Computed values

## cerium oxyselenide (#164), on the lattice of Yb2O2Se
PBEsol results
remark: without LO-TO splitting
top zone-centre optical mode: 407 1/cm

## Ca3In2O6 (calcium indium oxide) (#139), at 6 GPa
r2SCAN results
remark: without LO-TO splitting
top zone-centre optical mode: 728 1/cm

## LiZn2ScSe4 (lithium zinc scandium selenide) (#121)
PBEsol results
remark: without LO-TO splitting
top zone-centre optical mode: 355 1/cm

## Yb2BiTe (ytterbium bismuth telluride) (#166)
HSE06 results
remark: without LO-TO splitting
top zone-centre optical mode: 116 1/cm

## IrPtSi (iridium platinum silicide) (#216)
r2SCAN results
remark: without LO-TO splitting
top zone-centre optical mode: 367 1/cm

## Sc-Au-Tl compound Sc4Au3Tl (#166), at 3 GPa
HISS results
remark: without LO-TO splitting
top zone-centre optical mode: 230 1/cm

## Y3InN (Pm-3m)
LDA results
remark: without LO-TO splitting
top zone-centre optical mode: 432 1/cm

## Cu2InGaO4 (Pnnm)
r2SCAN results
remark: without LO-TO splitting
top zone-centre optical mode: 744 1/cm

## LaPtCu4 (P-6m2)
HSE06 results
remark: without LO-TO splitting
top zone-centre optical mode: 223 1/cm

## VNbCN (#109)
SevenNet-l3i5 (machine-learned potential) results
remark: without LO-TO splitting
top zone-centre optical mode: 643 1/cm

## indium(III) phosphate (#65), +1.8% shear strain between [010] and [100]
r2SCAN results
remark: without LO-TO splitting
top zone-centre optical mode: 876 1/cm

## Y2LuAlO (yttrium lutetium aluminum oxide) (#123), at 10 GPa
PBEsol results
remark: without LO-TO splitting
top zone-centre optical mode: 518 1/cm